Simulation summary

CH3CH2NHCH3 on Rh(111)
functional: rev-vdW-DF2
d(N_ads–Rh_surf), shortest: 2.18 Å
r(C–C) within the adsorbate: 1.51 Å
r_max(C–N), adsorbate-internal bonds: 1.49 Å